First-principles data

We ran HISS on Se substituting for O (Se_O) in monoclinic HfO2 (O site, CN = 3 (Hf), d_avg = 2.08 Å, M = 1 μB (q = +3), 0 μB (q = +2)) (remark: it has rearranged away from the named sites; one charge is never the lowest (negative U)) and found that its total mass-weighted distortion ΔQ (+3/+2) is 4.16 amu^½ Å and its max. atomic displacement, +3/+2 is 0.28 Å.